First-principles data

We ran rev-vdW-DF2//r2SCAN+rVV10 on the reaction Sn* + 4 F* + 3 Hacnac(g) → Sn vacancy + SnF(acnac)3(g) + 3 HF(g) (acnac = 4-iminopent-2-en-2-olate) at a top Sn atom (originally bonded to 5 O and 1 F) on fluorinated rutile SnO2(110) (9.3 F/nm²) (1.29 nm² cell) (remark: r2SCAN+rVV10 missed its lab check on which materials etch; sensitive to the slab's thickness) and found that its net reaction energy per atom removed is 4.68 eV.
When Re_2 on W(110)-(2×1)-O (0.5 ML, threefold hollow sites) (lowest form found, including any reaction with the surface) is calculated with RPBE (remark: the same calculation in r2SCAN+rVV10 missed its lab check; it reacts with the surface, and a lower structure may well be missing), the per-atom dissociation energy of the supported cluster into isolated adatoms is 1.32 eV, the formation energy per metal atom (reference: bulk metal) is 1.72 eV and the per-atom atomisation energy of the adsorbed cluster into gas-phase atoms, leaving the clean slab is 5.32 eV.